Computed values

Calculations on Cd5HgS5Se (P3m1) with DFT (r2SCAN) yield a lowest optical phonon at the zone centre (negative if imaginary) of 19.07 cm⁻¹, a mean lattice thermal conductivity at 300 K of 2.604 W/(m K), a lattice thermal conductivity across the c axis at 300 K of 3.292 W/(m K) and a mean lattice thermal conductivity at 300 K with a single isotope of each element of 2.681 W/(m K).
With DFT (r2SCAN), we obtain for trigonal TiTaHfRu3 (P3m1) (in the TiTaNbRu3 lattice) a resistivity from phonons at 300 K (in the basal plane) of 23.13 μΩ cm, a resistivity from phonons at 300 K (along c) of 19.18 μΩ cm, an electron-phonon coupling constant λ of 0.381 and an electrons' mean free path at 300 K of 10.51 nm.
With PBEsol+DMFT, we obtain for triclinic CuSnF6 (P-1) (-4.5% [010] uniaxial strain, lateral dimensions fixed) a largest lasting moment of a d shell in the paramagnet of 0.969 μB and a largest instantaneous moment of a d shell of 0.987 μB.
Calculations on cubic GaNbO4 (F-43m) (-0.75% [110] uniaxial strain) with DFT (PBEsol) yield an energy relative to the unstrained cell of 0.223 meV/atom and a uniaxial stress, positive in tension of -0.379 GPa.
Calculations on orthorhombic Ga3AlPAs3 (Pmm2) (biaxial ε_∥ = +1.5%, (001) plane) with DFT (PBEsol) (remark: without LO-TO splitting) yield a highest zone-center phonon of 406 cm-1.
Calculations on Ag2Zr2Zn (I4/mmm) with r2SCAN+rVV10 (remark: doubtful: it includes the strain energy of another functional's geometry) yield a formation energy of -0.12 eV/atom.
With r2SCAN+D3(BJ), we obtain for orthorhombic Cu2SiO3 (Cmc2_1) (biaxial ε_∥ = +0.8%, (100) plane) a calculated smallest direct gap of 1.512 eV.
Calculations on rhombohedral Nb3VC2N2 (R-3m) with PET-OMat-S (machine-learned potential) yield a volume of 10.7 Å³/atom.
Calculations on tetragonal AgHg2GaS4 (I-42m) (biaxial ε_∥ = -1%, (001) plane) with DFT (PBEsol) (remark: without LO-TO splitting) yield a highest zone-center phonon of 327 cm-1.
With AFQMC, we obtain for B4P3N (Imm2) a cohesive energy of 5.082 eV/atom.
With PBEsol+D3, we obtain for triclinic Mg2Si3GeO10 (P-1) a hole mass (harmonic mean over directions) of 2.801 m_e.
Calculations on TaNb (P21/m) with DFT (PBEsol) yield a bulk modulus of 196 GPa.
With BEEF-vdW, we obtain for ZnIn3PSe4 (P1) a formation energy of -0.52 eV/atom.
With PET-OMAD-S (machine-learned potential), we obtain for orthorhombic Cd2HgZnTe4 (Pmm2) a bulk modulus of 42 GPa.
Calculations on tetragonal Sr2GaTaO6 (I4/m) with DFT (r2SCAN) yield a lowest optical phonon at the zone centre (negative if imaginary) of 17.87 cm⁻¹, a mean lattice thermal conductivity at 300 K of 4.559 W/(m K), a lattice thermal conductivity across the c axis at 300 K of 4.236 W/(m K), a lattice thermal conductivity along the c axis at 300 K of 5.205 W/(m K) and a mean lattice thermal conductivity at 300 K with a single isotope of each element of 4.567 W/(m K).
Calculations on In2CCl2 (P-3m1) with revTPSS (remark: doubtful: the gap is so narrow that the bands may be crossed or inverted) yield a calculated smallest direct gap of 0.846 eV.